*Hf(NH2) → *Hf + *NH2 on HfN(100), Hf/N-terminated by rev-vdW-DF2 (remark: the program warned about an electronic state) => Hf-N distance in the transition state (breaking bond) 3.10 Å, magnitude of the transition state's imaginary frequency (rigid slab) 194 cm-1, net Bader charge on the adsorbate in the transition state -0.34 e, zero-point correction to the forward barrier -0.01 eV